DFT results

RPBE ΔSCF on r2SCAN+rVV10 geometries gives a surface Mo atom (bonded to 10 Mo, and to 2 C of the adsorbate; 0.1 Å above the adsorbate-free surface's top heavy atom) beside intact adsorbed dicobalt hexacarbonyl tert-butylacetylene on bare Mo(110) (coverage 0.65 per nm²) (remark: its lab check passed, but had no case like this; partly dissociated, with a bond stretched by over 18%) a Mo 3d5/2 core-level binding energy (CLBE, Fermi-level reference, aligned to one measured peak) of 227.71 eV and a Mo 3d5/2 binding energy shift relative to the substrate peak of -0.18 eV.